Simulation summary

Q: What does DFT-r2SCAN give for the (101) surface of NdRu2Ge2 (I4/mmm) (ending in half a plane of Nd over Ru)?
A: The work function is 3.57 eV.

Task: estimate the DFT-r2SCAN result for a (10-12) slab of La-Cu-Sn compound LaCuSn (P63/mmc) (outermost layer CuSn, subsurface 2 La).
Answer: work function 3.22 eV

Q: What does DFT-HSE06 give for a (1 1 0) slab of kesterite Cu2BeSnSe4 (outermost layer Se, subsurface CuBe, from the bulk band edges)?
A: The ionization potential is 6.21 eV.

Q: What does DFT-r2SCAN give for a (1 0 1) slab of scheelite-type barium tungstate (I41/a) (outermost layer Ba, subsurface O, from the bulk band edges)?
A: The ionization potential is 5.91 eV.